First-principles data

We ran vdW-DF-cx on HfTeH2 in R3m and found that its energy of formation is -0.62 eV per atom.